[HSE06 ΔSCF on r²SCAN+rVV10 geometries] clean (-111)-oriented monoclinic ZrO2 surface, surface Zr atom (bonded to 5 O, and to I of the adsorbate; 0.8 Å below the adsorbate-free surface's top heavy atom) beside reacted TiI4 (split into I3Ti (on O and Zr) and I (on Zr)), coverage 0.75 per nm² (remark: its lab check passed, but had no case like this; its calibration, in a metal, may not carry over; other products may be lower; less sure for a transition metal in a compound): Zr 3d5/2 core-level binding energy (CLBE, from the surface's pre-adsorption vacuum level, aligned to one measured peak) = 186.62 eV